DFT results

amorphous InGaZnO4 of low density (5.24 g/cm³), Zn atom (bonded to 5 O at 1.93 to 2.39 Å), defect-free, quenched sample 2 | r²SCAN with semicore states (remark: such values missed their lab check; a learned potential made the glass) | C_Q (e²qQ/h) of ⁶⁷Zn -24.0 MHz